[r²SCAN] Cu₃Zn [Imm2, #44]: ωp = 8.08 eV, rms band velocity at the Fermi level = 10.8 ×10⁵ m/s, ρ·λ = 8.35 ×10⁻¹⁶ Ω m², smallest intraband plasma frequency = 7.88 eV, highest plasma frequency ωp in any direction = 8.29 eV, ρ0λ along the best axis = 8.16 ×10⁻¹⁶ Ω m²
[r²SCAN+rVV10] BaCuTaS₄ [P2₁/m, #11]: electron effective mass perpendicular to the bc plane = 0.50 m_0, electron m* (∥ b) = 1.4 m_0, electron effective mass along [001] = 4.5 m_0
[r²SCAN] SrMgSn2 [Pnma]: Sr-site Vzz = 2.19 ×10²¹ V/m², EFG asymmetry (Sr) = 0.25, magnitude of the Sr quadrupole coupling constant = 16.2 MHz, max. NQR freq. (Sr) = 2.68 MHz, Mg-site Vzz = 0.63 ×10²¹ V/m², EFG asymmetry (Mg) = 0.38
[r²SCAN] Sc₄MgPtCu₂ [R3̄m, #166]: width of the hyperbolic frequency range = 0.00 eV, average imaginary part of the interband relative permittivity (800–2500 nm) = 31
[r²SCAN] YAl [Cmcm, #63]: real part ε1 of the complex permittivity for 633 nm light = -2.2, imaginary dielectric function ε2(633 nm) = 11
[r²SCAN] Ag₆InGa [R3̄, #148]: atomic volume = 18.4 Å^3/atom
[r²SCAN+rVV10] C₁₃H₁₀N₂O₆S [P1̄, #2]: electron effective mass for density of states calculations = 6.8 m_0, conduction-band effective DOS at 300 K = 4.4e+20 per cm³, energy separation to the next conduction band = 0.15 eV, effective mass of a hole (m*h) = 43 m_0, hole DOS effective mass = 15 m_0, effective DOS Nv (T = 300 K) = 1.4e+21 per cm³
[r²SCAN] WCoB [Pnma, #62] (remark: metallic, and in good metals electrons carry most of the heat): Pugh's ductility index (B/G) = 1.66, longitudinal sound velocity vL = 6.80 km s⁻¹, transverse sound velocity = 3.93 km s⁻¹, mean sound velocity vm = 4.36 km s⁻¹, Debye temperature = 601 K, minimum lattice contribution to the thermal conductivity = 1.7 W/m-K
[r²SCAN] PrFeSi [P4/nmm]: Fe-site Vzz = -0.72 ×10²¹ V/m², EFG asymmetry (Fe) = 0.13, Si-site Vzz = 0.95 ×10²¹ V/m², EFG asymmetry (Si) = 0.15
[r²SCAN] CaPdGeO5 [C2/c] (remark: elastically unstable): mass density = 5.16 g/cc
[HSE] TlS3Cl [P-1]: calculated direct band gap = 3.03 eV, bandgap calculated with spin–orbit coupling (SOC) = 2.86 eV, calculated lowest direct bandgap including spin-orbit interaction = 2.98 eV
[r²SCAN] La3Ni2Sn2 [Immm]: distance between nearest nickel atoms = 2.35 Å, shortest Ni–Sn bond length = 2.65 Å, shortest La–Ni bond length = 2.98 Å, shortest La–Sn bond length = 3.27 Å
[r²SCAN] TiNbSb [Pnma, #62]: imaginary part of the dielectric constant due to interband transitions at 3 eV = 15, imaginary part of the dielectric constant due to interband transitions at 5 eV = 10
[r²SCAN] Mg₂PtIn [P4/mmm, #123]: L* = 89, a* coordinate in CIELAB color space = 2, b* = 7, chroma C* = 7
[r²SCAN+rVV10] CsHgAsCl6 [P312]: electron effective mass for density of states calculations = 1.3 m_0, conduction-band effective DOS at 300 K = 3.7e+19 per cm³, energy separation to the next conduction band = 0.79 eV, effective mass of a hole (m*h) = 13 m_0, hole DOS effective mass = 10 m_0, effective DOS Nv (T = 300 K) = 8.4e+20 per cm³
[r²SCAN] Ni₂AlP [P2₁/c, #14]: elastic stiffness C44 = 121 GPa, elastic stiffness C55 = 116 GPa, elastic stiffness C66 = 88.5 GPa, elastic stiffness C15 = 3.7 GPa, elastic stiffness C25 = -7.2 GPa, elastic stiffness C35 = 5.5 GPa
[r²SCAN] Y₂Bi₂O₇ [Fd3̄m, #227]: μ_Bi = 0.05 μB
[r²SCAN] Ce₂UTaN₄ [P2/m, #10]: N(EF) including spin-orbit coupling = 0.79 per eV per atom
[r²SCAN] Hf2ZrZn3 [P4/mmm]: imaginary part of the dielectric constant due to interband transitions at 3 eV = 14, imaginary part of the dielectric constant due to interband transitions at 5 eV = 7.3
[r²SCAN] CuVS₂ [P6₃/mmc, #194]: energy above the convex hull = 134 meV per atom, energy of cohesion = 4.41 eV per atom, mass density = 4.52 g/cc
[r²SCAN+rVV10] C₁₂H₁₀Br₃N₂Sb [P1̄, #2]: G = 7.3 GPa, tensile modulus = 19.2 GPa, Poisson ratio = 0.32, mass density = 2.52 g/cc, inverse volume compressibility = 12.3 GPa, elastic anisotropy index Aᵁ = 14
[r²SCAN] AlTa(PO₄)₂(SO₄) [Cc, #9]: average Bader charge of Al = 2.64 e, average Bader charge of Ta = 3.15 e, average Bader charge of P = 3.93 e, average Bader charge of S = 4.19 e, average Bader charge of O = -1.49 e
[r²SCAN+U] titanium monoxide (TiO) [P1, #1]: magnetic moment = 0.14 μB/atom
[r²SCAN] Zn5Ga [P4/mmm]: L* = 94, a* coordinate in CIELAB color space = 0.00, b* = 2, chroma C* = 2
[r²SCAN] NpPu2F8 [C2/m]: calculated band gap Eg = 0.00 eV
[r²SCAN shifted to the HSE06 gap] Ba4Ru3O10 [Cmce]: static refractive index n(0) = 2.82, ε∞ = 7.98, refractive index at a wavelength of 589 nm = 2.17, long-wavelength birefringence = 0.581, optical anisotropy Δn (589 nm) = 0.707, optical absorption edge at 1 μm⁻¹ (direct transitions only) = 1.59 eV
[r²SCAN + spin-orbit coupling] LuBiO₄ [I4₁/a, #88]: valence-band spin splitting = 0.00 meV, α (VB spin splitting) = 0.00 eV Å, conduction-band spin splitting Δc = 0.00 meV, CB spin-splitting coefficient α = 0.00 eV Å
[r²SCAN+U+rVV10] KHgMnCl₅ [C2/c, #15]: mean Bader basin volume V_Bader of K = 21.7 Å³, mean Bader basin volume V_Bader of Hg = 20.3 Å³, mean Bader basin volume V_Bader of Mn = 14.1 Å³, mean Bader basin volume V_Bader of Cl = 32.8 Å³
[r²SCAN] RhGa₃ [Cmcm, #63]: real part ε1 of the complex permittivity for 633 nm light = 6.6, imaginary dielectric function ε2(633 nm) = 21
[r²SCAN] Zr₃Au₄Zn₂ [C2/m, #12]: d ln M/d ln V = 4.85, inverse volume compressibility = 134 GPa
[r²SCAN+rVV10] AgCdGaTe3 [Cm]: electron occupation of the 4p subshell per gallium atom = 1.9, electron occupation of the 5s subshell per tellurium atom = 1.8, occupied Te 5s band centre relative to the VBM = -11.54 eV, electron occupation of the 5p subshell per tellurium atom = 4.6, occupied Te 5p band centre relative to the VBM = -2.85 eV
[r²SCAN] LaSc5Ru4 [P4/mmm]: C_abs/V of a small sphere in water (400–700 nm) = 16 μm²/μm³, C_abs/V of a small sphere in water (700–1350 nm) = 7.8 μm²/μm³